Calculated properties

Q: What does MACE-MPA-0 (machine-learned potential) give for tetragonal GaCu2Mg (I-4m2, no. 119) (remark: without LO-TO splitting)?
A: The highest-frequency Γ mode without LO–TO splitting is 279 cm^-1.

Task: estimate the DFT (PBEsol) result for hexagonal GaAgSc (P-6m2, no. 187) (remark: without LO-TO splitting).
Answer: highest-frequency Γ mode without LO–TO splitting 214 cm^-1